Computed values

| Crystal | Space group | System | Functional | Remark | Result |
|---|---|---|---|---|---|
| TiI4 adsorbed on Al-terminated Al3Ti(110) precovered with 17.1 H per nm² | - | 1.4 nm² cell | r2SCAN+rVV10//rev-vdW-DF2 | the same calculation in rev-vdW-DF2 missed its lab check on clean surfaces; the surface itself rearranges; the layer rearranges into a higher form than its reference, and a lower one may exist; an adsorbed state may be short-lived; it may split as it lands; may include the slab's own magnetism; the search may have missed a lower arrangement of the layer | change in E_ads with respect to the pristine surface (positive = less strongly bound) 1.26 eV |
| a-HfO2/a-InGaZnO4 stack | - | Ga atom (bonded to 3 O at 1.85 to 1.92 Å and 1 In at 2.77 Å; 1.5 Å from the defect's centre; 6.8 Å into the amorphous InGaZnO4 from the interface) at an O vacancy (charge 0; 6.3 Å into the amorphous InGaZnO4 from the interface) in a stack | HSE06 ΔSCF | atoms' shifts narrowly missed their lab check; one small model of the interface; includes a wider rearrangement of the stack | Ga 2p binding energy shift relative to the average inside the defect-free amorphous InGaZnO4 -0.49 eV |
| thermal ALD of NiAl on Al-terminated NiAl(100) from Ni(iPr-dad)2, then AlH3(N(CH3)3) | - | doses: 10 Pa for 2 s then 100 Pa for 10 s, with 5 s purges, iPr-dad: 1,4-diisopropyl-1,4-diazabutadiene | a mean-field microkinetic model on rev-vdW-DF2 (worse than guessing on published processes) | this model missed its lab check; the model has no sink for the precursor's carbon, so any that stays limits growth; the cycles deposit an excess of the co-reactant's metal, with solid AlN favoured | net growth per cycle (GPC) of Al at 300 °C 9.2e+06 atoms/nm²; net growth per cycle (GPC) of Ni at 300 °C 0.00 atoms/nm² |
| amorphous HfO2 surface at a coverage of 6.7 OH per nm² | - | P atom (in C4H10O3P; bonded to 3 O and C) of reacted BuPO3H2 (split into C4H10O3P (on Hf) and H (on O)), θ = 0.42 nm⁻² | PBEsol ΔSCF on r2SCAN+rVV10 geometries | its lab check passed, but had no case like this; one small patch, and a learned potential made the glass; other products may be lower | P 2p3/2 BE (vs. E_vac of the adsorbate-free surface, one-point calibration to experiment) 137.27 eV |
| paired Sr_Hf and V_O at the 180° DW on (100) in o-Hf0.5Zr0.5O2 (Pca2_1) | - | flipped tetragonal pattern, in-register polar layers, cation layers alternate along c, pair at (0, 0, 0) and (0.25, -0.25, 0.25) of nonpolar parent cell, total charge 0, O site CN 3, DW area 51 Å²/pair | r2SCAN on r2SCAN+rVV10 geometries | not checked against measurements | magnitude of the energy change of the defect from one domain to the other 0.007 eV |
| Ga on Si's site near the interface of SiO2 on the polar faces of Al0.25Ga0.75N | - | 6.0 Å into the amorphous SiO2 from interface 1, the metal face, (0001), of Al0.25Ga0.75N against SiO2, at a site bonded to 4 O, Fermi level at the VBM of Al0.25Ga0.75N, against α-Ga and Si | HSE06 | one site in one model; includes a wider rearrangement of the stack; a hybrid's energy for a metal is a doubtful reference; not checked against measurements | defect formation energy E_f for q = -1 6.40 eV |
| cubic Sc2O3 | - | Ce on the Sc site (CeSc), 8a site, CN = 6 (O), d_avg = 2.12 Å | r2SCAN | - | Bader charge of the Ce atom in charge state +1 2.35 e; Bader charge of the Ce atom in charge state 0 2.08 e |
| a single Ta adatom at an A step (with a square microfacet) of Hf(0001) | - | - | RPBE | the same calculation in r2SCAN+rVV10 missed its lab check on barriers; functionals disagree on its spin; the slab's magnetism may be an artefact | Ea for hopping along the step foot 0.860 eV; barrier for adatom descent by rolling over the step edge, from the upper-edge site 1.821 eV; energy barrier for an adatom at the upper step edge to descend by exchange with a step-edge atom 0.449 eV |
| reaction NiCp(NO)(g) + 5 NH3(g) → Ni(s) + 5 HCN(g) + 15/2 H2(g) + NO(g) | - | - | optB88-vdW//rev-vdW-DF2 | this method missed its lab check, putting depositions too far uphill | electronic energy of reaction 10.46 eV; Gibbs free energy change at 200 °C for gaseous reactants and products each at 1 bar 3.80 eV; Gibbs free energy change at 300 °C for gaseous reactants and products each at 1 bar 2.79 eV; Gibbs free energy change at 400 °C for gaseous reactants and products each at 1 bar 1.75 eV |
| C diffusion along the Σ7 (0001) twist grain boundary in hcp Ru | - | - | RPBE | the same calculation in r2SCAN missed its lab check | total activation energy for diffusion along [3-1-20] 1.77 eV; total activation energy for diffusion along [-15-40] 1.77 eV; minimum activation energy over directions, referenced to bulk diffusion 0.37 eV; effective boundary activation energy with segregation, Qgb + E_seg, minus the bulk activation energy (lowest-Q direction) -0.84 eV |
| anatase-type TiO2–SnO2 superlattice with (001) stacking | - | 2/1 superlattice, fully relaxed, space group I41/amd, ideal anatase axes with a ≤ b, single domain, 0 K, clamped strain | LDA | the same calculation in r2SCAN+rVV10 missed its lab check | mean static dielectric constant ε0 38.5; out-of-plane εs 16.0; εs along a 49.7; static relative permittivity along the b axis 49.7; static permittivity parallel to the c axis 16.0 |
| amorphous indium gallium zinc oxide with an atomic ratio of In:Ga:Zn = 1:2:1 | - | O atom (bonded to 1 In and 2 Ga; 3.41 Å from the defect) at interstitial H (charge -1; as a hydroxyl; nearest metals Zn at 2.3 Å, Zn at 2.4 Å, Ga at 2.6 Å, Zn at 2.8 Å and Ga at 3.1 Å) | r2SCAN | such values missed their lab check; a learned potential made the glass; metals trap two of the electrons, and in HSE06 such forms are almost never as stable as charge +1 | ¹⁷O NMR quadrupolar coupling parameter C_Q 6.07 MHz; quadrupole asymmetry parameter η 0.59 |
| amorphous indium gallium zinc oxide with an atomic ratio of In:Ga:Zn = 1:1:2 | - | O atom (bonded to 3 In and 1 Zn; 2.97 Å from the defect) at an O vacancy with one H 4.3 Å away (charge -1; as H on metal; the missing O was bonded to 2 In and 2 Zn; the metals nearest to the vacant site are In at 1.7 Å, Zn at 1.9 Å, Zn at 2.0 Å, Zn at 2.6 Å and Zn at 3.3 Å) | r2SCAN | such values missed their lab check; a learned potential made the glass; it may ionize in a larger cell; metals trap two of the electrons, and in HSE06 such forms are almost never as stable as charge +1; includes a lasting rearrangement of the glass | ¹⁷O NMR quadrupolar coupling parameter C_Q -2.07 MHz; quadrupole asymmetry parameter η 0.25 |
| tetragonal SnO | - | complex formed by the H interstitial and the H interstitial (H(i)–H(i)), defect charge +2, C1 point symmetry | r2SCAN | the structure may be metastable in r2SCAN | smallest bond length r(H–O) at the defect centre 0.982 angstrom; 2nd smallest bond length r(H–O) at the defect centre 0.988 angstrom; net integrated spin magnetization 0 Bohr magnetons |
| dissociation of adsorbed N2H4 into 2 adsorbed NH2 on Mo(321) with 3.0 preadsorbed (CH3)3CN per nm² | - | supercell area of 1.67 nm² | rev-vdW-DF2 | the layer has a lower arrangement that the search missed; the layer rearranges into a higher form than its reference, and a lower one may exist; the search may have missed a lower arrangement of the layer | nitrogen–nitrogen distance in the transition structure (bond being broken) 1.69 angstrom; absolute value of the transition-state imaginary frequency, frozen slab 533 cm^-1; net Bader charge on the adsorbate in the activated complex -0.12 e; ZPE difference between transition state and initial state -0.08 eV |
| Si0.5Ge0.5(100)(2×1) with one Cl per dimer atom | - | etch step Cl2(g) → Cl (held as an anion, near the surface but with no covalent bond to it) + Cl (on its neighbour Si and a further Ge), with the surface's Si-Ge parted (the first reaction of Cl2 near the Si-Si back bond of (*Ge)(*Si)SiCl2; once the site has reacted with 1 Cl2), 1.22 nm² supercell | HSE06-D3(BJ)//r2SCAN+rVV10 | r2SCAN+rVV10 missed its lab check on barriers; a higher saddle may lie on the way; another bond may react more easily; includes the strain of a crowded layer; one random arrangement of the alloy | barrier height measured from the adsorbed state 0.85 eV; energy of the transition state relative to the isolated reactants 0.63 eV; reverse barrier 0.16 eV; max_(i<j) (Ej − Ei) along the reaction path 0.85 eV |
| In2O3 in the amorphous phase | - | In atom (bonded to 5 O at 2.04 to 2.19 Å), quenched structure 7, no defects | HSE06 on r2SCAN geometries | such values missed their lab check, which had only other elements; a learned potential made the glass | indium-115 quadrupolar coupling C_Q 187 MHz |
| BN | F-43m | C on B's site next to C on B's site, charge -1, spin 1/2, about C1 symmetry, nucleus: B with 4 N at 1.47 to 1.58 Å, 2.86 Å from the atom with the most spin | r2SCAN on HSE06 geometries | this charge is never the stable one | CQ(¹¹B) -0.90 MHz; atomic spin population (Voronoi partitioning) 0.006 electrons |
| decomposition of adsorbed Hf(HCl)NCl to adsorbed HfNCl and adsorbed HCl on Hf/N-terminated HfN(100) | - | - | harmonic transition-state theory on rev-vdW-DF2 | this method missed its lab check on barriers; freeing the products takes more than this barrier; a reactant or product has no intact minimum | 200 °C forward rate constant, log10(k/s⁻¹) 10.2; 300 °C forward rate constant, log10(k/s⁻¹) 10.7; 400 °C forward rate constant, log10(k/s⁻¹) 11.0 |
| AlN (wurtzite), Zn content 8.33% and Hf content 8.33% of cation sites | - | (0001) thin film, in-plane biaxial strain 0%, one Al40Zn4Hf4N48 quasirandom supercell, homogeneous ferroelectric switching along the path through the planar h-BN-like configuration | HSE06 on r2SCAN+rVV10 geometries | not checked against measurements | energy barrier to polarisation reversal, ΔEb 358.6 meV per formula unit |
| cubic diamond (C) | - | complex formed by substitutional Mg and substitutional Sn (MgC–SnC), charge +1, spin 1/2, about Cs symmetry, nucleus: C with 4 C at 1.52 to 1.55 Å, 2.37 Å from the atom with the most spin, mean of 4 alike | r2SCAN on HSE06 geometries | in a test radical the isotropic part was over 25% off the all-electron value | ¹³C Fermi contact term a 8.31 MHz; dipolar ¹³C hyperfine coupling constant T (A∥ = a_iso + 2T) 2.55 MHz |
| Pt segregant at the coincidence interface between Mo(110) and β-Si3N4(0001) | - | solute at its lowest-energy site, one per 1.05 nm², with Si3N4 strained 3.6% and 1.5% to fit a 15:2 surface-cell match at 19.5° rotation | r2SCAN | an idealized interface, with no sites tried inside the Si3N4 | solute-to-nearest-Si distance for the Pt solute 2.32 angstrom; solute-to-nearest-Mo distance for the Pt solute 2.62 angstrom; solute-to-nearest-N distance for the Pt solute 3.19 angstrom; Bader charge of the Pt solute -1.69 e; Voronoi atomic volume of segregated Pt 15.8 Å³ |
| CH2NCH on Al-terminated Ni2Al3(10-11) | - | - | rev-vdW-DF2 | - | net atoms-in-molecules (AIM) charge of the adsorbate -1.68 e; ΔWF on adsorption, 1.21 nm² per adsorbate 0.00 eV; top harmonic vibrational frequency of the adsorbed species 3003 cm^-1 |
| Ta | Im-3m | substitutional Zn on the Ta site at the 1/2⟨111⟩ screw dislocation, slip vector 1/2⟨111⟩, line sense along ⟨111⟩, one defect per 8.5 Å of dislocation length | RPBE on PBEsol geometries | the same calculation in r2SCAN missed its lab check | binding energy to the dislocation (positive = attractive) 0.28 eV |